compound, system, method, Ge partial atomic charge (Hirshfeld) [e], sum of Hirshfeld atomic charges within each CH3 ligand [e], Hirshfeld charge on the 3-dimethylaminopropyl ligand [e]
gaseous GeMe3(dmp), name: (3-dimethylaminopropyl)trimethylgermane, ωB97X-D3(BJ), 0.39, -0.10, -0.08